Crystal	Space group	Case	Functional	Remark	Result
diamond (C)	-	N_C–Al_C complex, charge -1, spin 1/2, about Cs symmetry, nucleus: C with 4 C at 1.53 to 1.54 Å, 3.73 Å from the atom with the most spin, mean of 2 alike	r2SCAN on HSE06 geometries	-	integrated spin magnetization in the atom's Voronoi volume 0.011 electrons
the reaction H2* → 2 H* on Al-terminated RuAl(100) precovered with 14.9 Al per nm²	-	1.07 nm² cell	rev-vdW-DF2	the layer is metastable	stretched H–H distance of the dissociating bond in the transition state 1.22 Å; magnitude of the imaginary vibrational wavenumber at the saddle point, slab kept rigid 1144 cm⁻¹; net charge on the adsorbate at the saddle point (Bader partitioning) -0.89 e; ZPE difference between transition state and initial state -0.06 eV
AlN(10-10) surface with each top-layer Al capped by one NH2 and each top-layer N by one H	-	those unreacted N-H bonds that were held in place (12 per cell) around the step N-H* + SiMe3(NMe2) → N-SiMe3* + HNMe2, 0.9 nm² cell	finite-field PBEsol	not checked against measurements; the product may have lower forms; each bond is taken as a local mode	integrated molar absorption coefficient summed over their IR stretching bands (after the step, field normal to the surface) 95 km/mol
rutile SnO2	P42/mnm	Zn_Sn–Ta_Sn complex, in its lowest form at each charge	HSE06	not checked against measurements	donor level (+1/0) above E_v 0.44 eV; shift per unit pressure of the (+1/0) defect level measured from the valence band edge, E_T − E_V -5 meV/GPa; ∂(E_CBM − ε(+1/0))/∂P 60 meV/GPa